First-principles data

[r2SCAN] interstitial H near the Si₃N₄/Al₀.₂₅Ga₀.₇₅N interfaces on both polar faces, Si₃N₄ on N-face Al₀.₂₅Ga₀.₇₅N(000-1), interface 2, 2.0 Å deep in the Al₀.₂₅Ga₀.₇₅N, 1 N neighbours for q = +1, 3 Al for q = -1 (remark: one site in one model; one charge is only metastable; the same calculation in HSE06 missed its lab check): +1/0 trap level above the Al₀.₂₅Ga₀.₇₅N valence band edge = 3.75 eV
[HISS] an Al vacancy near the interface of Al2O3 on Al0.25Ga0.75N(0001), 3.4 Å into the Al0.25Ga0.75N from interface 1, the Ga face, (0001), of Al0.25Ga0.75N against Al2O3, at a site bonded to 4 N (remark: one site in one model; a metastable level in HSE06; the defect moves or rebonds away from this site; the same calculation in HSE06 missed its lab check): +3/+2 trap level above the Al₀.₂₅Ga₀.₇₅N valence band edge = 1.16 eV